Calculations on HgNiP2O7 (space group C2/c) with DFT (r2SCAN) yield a total magnetic moment per atom of 0.2 Bohr magnetons per atom.
With DFT (r2SCAN), we obtain for ordered Si0.5Sn0.5 (space group C2/m, #12) a shear sound speed (polycrystalline) of 3.054 km/s and a Θ_D (elastic) of 335.8 K.
Experimentally, Cu (Fm-3m) has a density of 8960 kg/m³ (at STP). With DFT (r2SCAN), we obtain for hcp copper (space group P63/mmc, #194) a ρ_calc of 9.174 g/cm3, a nearest-neighbor distance averaged over all atoms of 2.532 Å, a lattice parameter a of 2.532 Å, a lattice parameter c of 4.144 Å and an average distance from the Cu site to its 12 nearest neighbors of 2.534 Å.
With PBE0@PBE, we obtain for NaSbBr2Cl2 (space group Pm, #6) ((100)-plane biaxial strain: +3%, cell clamped out of plane) a calculated smallest direct gap of 3.653 eV.